Q: What does r2SCAN meta-GGA give for the 119Sn Mössbauer spectrum of CeCl8GaSn2 (space group P-1)?
A: The isomer shift against CaSnO3 or SnO2 (Sn) is 4.04 mm/s, the quadrupole splitting (Sn) is 1.08 mm/s, the field gradient Vzz (Sn) is -13.0 ×10²¹ V/m² and the field gradient's asymmetry (Sn) is 0.19.